Simulation summary

Task: estimate the r2SCAN result for Ba3CuAu3 (space group Imm2).
Answer: bandgap calculated with spin–orbit coupling (SOC) 0.00 eV

Q: What does r2SCAN give for La₂Ir₇ (space group R3̄m)?
A: The bandgap calculated with spin–orbit coupling (SOC) is 0.00 eV.

Q: What does r2SCAN give for CaBiIrO₆ (space group P3̄1c)?
A: The bandgap calculated with spin–orbit coupling (SOC) is 0.00 eV.

Q: What does r2SCAN give for La2NiAuN (space group P4/mmm)?
A: The bandgap calculated with spin–orbit coupling (SOC) is 0.00 eV.

Q: What does r2SCAN+rVV10 give for PtAuBi₆ (space group R3̄)?
A: The bandgap calculated with spin–orbit coupling (SOC) is 0.00 eV.

Q: What does r2SCAN+U+rVV10 give for TlVF₂ (space group R3̄m)?
A: The bandgap calculated with spin–orbit coupling (SOC) is 0.00 eV.

Task: estimate the HSE06 result for Cs₄RbK₃H₈ (space group R3̄m).
Answer: bandgap calculated with spin–orbit coupling (SOC) 3.40 eV

Task: estimate the HSE06 result for LaAuSb (space group Cm).
Answer: bandgap calculated with spin–orbit coupling (SOC) 0.00 eV

Task: estimate the r2SCAN result for Pd7BiAs2 (space group I4/mmm).
Answer: bandgap calculated with spin–orbit coupling (SOC) 0.00 eV

Q: What does r2SCAN+rVV10 give for LaPtSb (space group P6₃mc)?
A: The bandgap calculated with spin–orbit coupling (SOC) is 0.00 eV.

Q: What does r2SCAN give for BaRh₃Pb₆ (space group Cmcm)?
A: The bandgap calculated with spin–orbit coupling (SOC) is 0.00 eV.

Task: estimate the r2SCAN result for Y₃Mg₃PtAu₂ (space group P6̄2m).
Answer: bandgap calculated with spin–orbit coupling (SOC) 0.00 eV

Q: What does HSE06 give for YSnS (space group P4/nmm)?
A: The bandgap calculated with spin–orbit coupling (SOC) is 0.00 eV.

Task: estimate the r2SCAN result for Mg6AuZn (space group I4/mmm).
Answer: bandgap calculated with spin–orbit coupling (SOC) 0.00 eV

Task: estimate the r2SCAN result for Y₅Pt (space group C2/m).
Answer: bandgap calculated with spin–orbit coupling (SOC) 0.00 eV

Q: What does HSE06 give for Rh₆Sn₃B₂Bi₂ (space group P6̄2m)?
A: The bandgap calculated with spin–orbit coupling (SOC) is 0.00 eV.

Task: estimate the r2SCAN result for W₃Pt₁₁ (space group Amm2).
Answer: bandgap calculated with spin–orbit coupling (SOC) 0.00 eV

Q: What does HSE06 give for CaGa₂Sb₂ (space group P6₃/mmc)?
A: The bandgap calculated with spin–orbit coupling (SOC) is 0.00 eV.

Q: What does r2SCAN give for Y3PtIn3Ge2 (space group P-62m)?
A: The bandgap calculated with spin–orbit coupling (SOC) is 0.00 eV.

Task: estimate the r2SCAN+U result for Pu₃Br₃Cl₄ (space group I4̄3d).
Answer: bandgap calculated with spin–orbit coupling (SOC) 0.00 eV

Q: What does r2SCAN give for Pt3Sn2Ge2 (space group C2/m)?
A: The bandgap calculated with spin–orbit coupling (SOC) is 0.00 eV.

Task: estimate the r2SCAN result for Sr₂Au₄ZnSi₃ (space group P4̄m2).
Answer: bandgap calculated with spin–orbit coupling (SOC) 0.00 eV

Q: What does r2SCAN give for CaAu₂Ge₂ (space group I4/mmm)?
A: The bandgap calculated with spin–orbit coupling (SOC) is 0.00 eV.

Task: estimate the r2SCAN result for Y3Rh2Ir (space group P4/mmm).
Answer: bandgap calculated with spin–orbit coupling (SOC) 0.00 eV

Q: What does r2SCAN give for Bi₆Zn₂Ru₈O₂₇ (space group C2)?
A: The bandgap calculated with spin–orbit coupling (SOC) is 0.00 eV.

Q: What does HSE06 give for PtIn₆Bi₂ (space group P6̄2m)?
A: The bandgap calculated with spin–orbit coupling (SOC) is 0.00 eV.

Q: What does r2SCAN+rVV10 give for La₃SnO (space group Cmmm)?
A: The bandgap calculated with spin–orbit coupling (SOC) is 0.00 eV.

Task: estimate the r2SCAN+U result for Sr4Fe3IrO12 (space group P4/m).
Answer: bandgap calculated with spin–orbit coupling (SOC) 0.41 eV

Q: What does HSE06 give for Ba₂GaTe₄ (space group P2₁/m)?
A: The bandgap calculated with spin–orbit coupling (SOC) is 0.00 eV.

Task: estimate the r2SCAN result for Pt₇Ag₆ (space group R3̄m).
Answer: bandgap calculated with spin–orbit coupling (SOC) 0.00 eV

Q: What does r2SCAN give for Mg₃Pt₂AuGa₃ (space group P6̄2m)?
A: The bandgap calculated with spin–orbit coupling (SOC) is 0.00 eV.

Task: estimate the r2SCAN result for Co5Pt4 (space group I4/mmm).
Answer: bandgap calculated with spin–orbit coupling (SOC) 0.00 eV